Computed values

[DFT-PBEsol] AlN2Sc, (001) thin film, ~8 Å thick ({100} of the parent cubic lattice): E_vac − E_VBM = 3.14 eV
[HSE12] AlAs3In2(100) (space group C2), d_slab = 18.9 Å: E_vac − E_VBM = 5.58 eV
[HISS] Hf2PtSe4Te2, free-standing 2D crystal (remark: doubtful): E_vac − E_VBM = 5.52 eV
[r2SCAN+rVV10] S3Se2Sn3Te (space group Cm), free-standing 2D crystal, 1L (remark: doubtful): E_vac − E_VBM = 5.86 eV